Formula & Functional & Remark & Result \\
\hline
single NO molecule on freestanding monolayer h-BN with a pore formed by removing one N atom and its three neighbors and replacing the 6 edge atoms with O & transition-state theory on r2SCAN+rVV10 & not checked against measurements; a lower site may be missing; rough, by a factor of ten or more; no tunnelling & log₁₀ of the per-pore translocation rate in s⁻¹ from gas at 25 °C and 1 bar -3.5; log10 A (through-sheet barrier-crossing prefactor A in s⁻¹ per opening, from gas at 1 bar, 25 °C) 3.6; log₁₀ of the per-pore translocation rate in s⁻¹ from gas at 400 °C and 1 bar 1.1; log10 A (through-sheet barrier-crossing prefactor A in s⁻¹ per opening, from gas at 1 bar, 400 °C) 4.2 \\
single CH$_{4}$ molecule on suspended graphene with a one-ring hexavacancy whose 6 edge carbons are substituted by oxygen & transition-state theory on RPBE-D3(0) on r2SCAN+rVV10 geometries & not checked against measurements; rough, by a factor of ten or more; no tunnelling & log₁₀ of the per-pore translocation rate in s⁻¹ from gas at 25 °C and 1 bar -11.3; log₁₀ of the per-pore translocation rate in s⁻¹ from gas at 400 °C and 1 bar -1.5 \\